Calculations on Mg1 Pt1 Ti1 Zn1 (space group F-43m, #216) with PET-OMat-S (machine-learned potential) yield a Voigt–Reuss–Hill shear modulus of 48.16 GPa, a VRH-averaged elastic modulus E of 127.5 GPa, a C11 of 150.8 GPa, a C12 of 105.1 GPa, a C44 of 78.96 GPa and a VRH Poisson's ratio of 0.323.
Calculations on Cd1 Mg1 O6 Zn4 (space group P3m1, #156) with PET-OMAD-S (machine-learned potential) yield a Voigt–Reuss–Hill shear modulus of 33.91 GPa, a VRH-averaged elastic modulus E of 93.55 GPa, a C11 of 175.9 GPa, a C12 of 108.0 GPa, a C13 of 99.39 GPa and a C33 of 201.0 GPa.
Calculations on Ni1 Ru2 Ti1 (space group P4/mmm, #123) with MACE-MPA-0 (machine-learned potential) yield a Voigt–Reuss–Hill shear modulus of 75.12 GPa, a VRH-averaged elastic modulus E of 200.2 GPa, a C11 of 301.0 GPa, a C12 of 169.9 GPa, a C13 of 180.3 GPa and a C33 of 194.6 GPa.
With MACE-MPA-0 (machine-learned potential), we obtain for NaK2TlBr4 (space group Cmmm) a Voigt–Reuss–Hill shear modulus of 7.59 GPa, a VRH-averaged elastic modulus E of 19.74 GPa, a maximum zone-centre vibrational frequency of the computational cell of 136.6 cm-1, a ΔE_mix vs. Cmmm NaTl3Br4 and Cmmm NaK3Br4 of -6.468 meV atom⁻¹, a VRH Poisson's ratio of 0.300 and a polycrystalline P-wave velocity of 2.692 km s⁻¹.
Calculations on K3 Nb1 O9 Ta2 (space group P-3m1, #164) with MACE-MPA-0 (machine-learned potential) yield a Voigt–Reuss–Hill shear modulus of 109.0 GPa, a VRH-averaged elastic modulus E of 269.3 GPa, a C11 of 307.7 GPa, a C12 of 91.17 GPa, a C13 of 109.6 GPa and a C33 of 289.8 GPa.
Calculations on Sc3ZrTi2Co6 (space group Cmmm) with PET-OMat-S (machine-learned potential) yield a Voigt–Reuss–Hill shear modulus of 51.61 GPa, a VRH-averaged elastic modulus E of 135.9 GPa, a maximum zone-centre vibrational frequency of the computational cell of 292.4 cm-1, a ΔE_mix vs. P4/mmm ScTiCo2 and P4/mmm ScZrCo2 of 10.10 meV atom⁻¹, a VRH Poisson's ratio of 0.316 and a polycrystalline P-wave velocity of 5.519 km s⁻¹.
With DFT (LDA), we obtain for ordered Rb0.75K0.25H (space group Cmmm, #65) a Voigt–Reuss–Hill shear modulus of 9.12 GPa, a VRH-averaged elastic modulus E of 23.52 GPa, a VRH Poisson's ratio of 0.289, a polycrystalline P-wave velocity of 3.332 km s⁻¹, a polycrystalline shear wave velocity of 1.814 km s⁻¹ and a θ_D^el of 213.6 K.
With PET-OMat-S (machine-learned potential), we obtain for ordered In0.2Ga0.8P (space group Imm2, #44) a Voigt–Reuss–Hill shear modulus of 43.48 GPa, a VRH-averaged elastic modulus E of 108.5 GPa, a VRH Poisson's ratio of 0.247, an empirical Vickers hardness estimate of 6.565 GPa, a polycrystalline P-wave velocity of 5.577 km s⁻¹ and a polycrystalline shear wave velocity of 3.232 km s⁻¹.
Calculations on C1 N1 Ru1 Ti1 (space group Pmm2, #25) with MACE-MPA-0 (machine-learned potential) (remark: doubtful: the cell is unstable against strain in DFT) yield a Voigt–Reuss–Hill shear modulus of 80.49 GPa, a VRH-averaged elastic modulus E of 217.5 GPa, a VRH Poisson's ratio of 0.351, a polycrystalline P-wave velocity of 6.858 km s⁻¹, a polycrystalline shear wave velocity of 3.285 km s⁻¹ and a θ_D^el of 515.0 K.
With DFT-PBEsol, we obtain for Lu1 O4 Sb1 (space group P2/c, #13) a Voigt–Reuss–Hill shear modulus of 58.05 GPa, a VRH-averaged elastic modulus E of 146.6 GPa, a VRH Poisson's ratio of 0.263, a polycrystalline P-wave velocity of 4.717 km s⁻¹ and a polycrystalline shear wave velocity of 2.677 km s⁻¹.
With PET-OMat-S (machine-learned potential), we obtain for Ba2 Ge1 O6 Ti1 (space group Fm-3m, #225) a Voigt–Reuss–Hill shear modulus of 99.07 GPa, a VRH-averaged elastic modulus E of 245.5 GPa, a C11 of 248.4 GPa, a C12 of 110.8 GPa, a C44 of 126.5 GPa and a VRH Poisson's ratio of 0.239.
Calculations on lithium indium oxide (space group R-3m, #166) with DFT-PBEsol yield a Voigt–Reuss–Hill shear modulus of 47.28 GPa, a VRH-averaged elastic modulus E of 122.8 GPa, a C11 of 239.8 GPa, a C12 of 83.72 GPa and a C13 of 42.48 GPa.